Computed values

crystal, symmetry, system, method, remark, result
Sn3O4, No. 135, "N dopant on an O site (N(O)), site 8h at 0.1 0.62 0, in the growth that favours it most", r2SCAN with HSE06 band edges, further charges may be stable, "E_f(q = 0, E_F = E_VBM) 1.88 eV; E_f(q = -1, E_F = E_VBM) 2.58 eV"
SrRh, No. 166, -, r2SCAN+rVV10, -, exfoliation energy per unit area 35.7 meV/Å^2; E_exf 143 meV/atom; monolayer DOS at E_F 1.08 per eV per atom; work function of the layer 2.65 eV; M_tot (monolayer) 0.68 μB per formula unit
MgBe2Se3, No. 9, "(010) facet, top layer MgBeSe, then Se", r2SCAN, -, azimuthally averaged tensile surface stress 0.2 N/m
smirnite (Bi2O2(TeO3)), -, "N dopant on an O site (N(O)), site 8d at 0.43 0.14 0.21, in the growth that favours it most", r2SCAN+rVV10 with HSE06 band edges, -, "E_f(q = +1, E_F = E_VBM) 2.48 eV; E_f(q = 0, E_F = E_VBM) 3.76 eV; E_f(q = -1, E_F = E_VBM) 4.65 eV"
Bi2Ir2O7, Fd-3m, "neutral Bi vacancy, Bi-rich", r2SCAN, -, ΔE_f 1.7 eV
InSb2S4Cl, No. 12, "(001) facet, top layer S, then In, from the bulk band edges", r2SCAN+rVV10, -, electron affinity χ 4.5 eV
YBiSe3, No. 11, Mg dopant on an Y site (Mg(Y)), DD-RSH-CAM, -, (0/1-) thermodynamic transition level above the valence band edge 0.01 eV; (0/1-) thermodynamic transition level below the conduction band edge 2.04 eV
K3Cd2SbO6, No. 12, Li dopant on a Cd site (Li(Cd)), r2SCAN with HSE06 band edges, further charges may be stable, (0/1-) thermodynamic transition level above the valence band edge 0.99 eV; (0/1-) thermodynamic transition level below the conduction band edge 2.33 eV
rhombohedral La2CoMnO6, -, "(10-14) facet, top layer O, then O and La2CoMnO2", r2SCAN+U, -, computed surface bandgap E_g 1.12 eV
MnRu, No. 221, "(110) facet, top layer MnRu, then MnRu", r2SCAN, -, out-of-plane displacement of outer manganese atoms (positive away from the slab centre) 0.10 Å; out-of-plane displacement of outer ruthenium atoms (positive away from the slab centre) -0.16 Å
CaCN2, No. 62, "(100) facet, top layer N, then Ca", r2SCAN, -, out-of-plane displacement of outer nitrogen atoms (positive away from the slab centre) -0.11 Å
Pu2NBr3, No. 12, -, r2SCAN+rVV10, -, "computed smallest direct band-gap energy E_g,dir 0.29 eV; computed E_g (with SOC) 0.21 eV"